Calculated properties

[DFT (r2SCAN)] tetragonal B2Co2LaO3Y2 (space group I4/mmm): calculated bandgap = 0.00 eV
[DFT (PBEsol)] HgPb3S3Se (space group R3m): calculated bandgap = 0.44 eV
[DFT (LDA)] CaSnC2O6 (space group R-3): calculated bandgap = 3.42 eV
[DFT (PBEsol)] tetragonal FeNiPdPt (space group I-4m2): calculated bandgap = 0.00 eV
[DD-PBE0] rhombohedral Al2MgO6Pb (space group R3), fixed MgAl2GeO6 cell: calculated bandgap = 3.71 eV
[hybrid DFT (HSE06)] monoclinic HgS2Te3Zn4 (space group Cm), -2.25% biaxial (001) strain at constant perpendicular cell length: calculated bandgap = 1.59 eV
[DFT (PBEsol)] monoclinic Ag2GaSbSe4 (space group C2): calculated bandgap = 0.67 eV
[hybrid DFT (HSE06)] tetragonal Ca2O4V (space group I4/mmm) (remark: doubtful): calculated bandgap = 1.91 eV
[DFT (LDA)] orthorhombic Ni10Se4SiSn (space group Cmmm), ε_[001] = -2.4%, uniaxial: calculated bandgap = 0.00 eV
[hybrid DFT (HSE06)] orthorhombic AgBr2Cl2LiTl2 (space group Pmm2), fixed Cs2LiAgBr2Cl2 cell: calculated bandgap = 3.08 eV
[hybrid DFT (HSE06)] Ti3Mo2Ru5 (space group P4/mmm): calculated bandgap = 0.00 eV
[HSE06+D3] trigonal H2O6P2Zr (space group P-3m1), +1.6% biaxial (0001) strain at constant perpendicular cell length: calculated bandgap = 5.93 eV
[hybrid DFT (HSE06)] cubic AuW3 (space group Pm-3n): calculated bandgap = 0.00 eV
[DFT (LDA)] hexagonal Mn5Ru (space group P-62m): calculated bandgap = 0.00 eV
[hybrid DFT (HSE06)] tetragonal Al5Co4Pt (space group P4/mmm): calculated bandgap = 0.00 eV
[PBE0@PBE] cubic Sr2ZnWO6 (strontium zinc tungstate) (space group Fm-3m): calculated bandgap = 5.55 eV